Simulation summary

Formula & Case & Method & Remark & ¹¹⁵In quadrupole coupling C_Q (eQV_zz/h) [MHz] \\
\hline
low-density amorphous InGaZnO4 (5.24 g/cm³) & In atom (bonded to 6 O at 2.10 to 2.39 Å), sample 7, generated by quenching, no defect introduced & r²SCAN with semicore states & such values missed their lab check, which had only other elements; a learned potential made the glass & 157 \\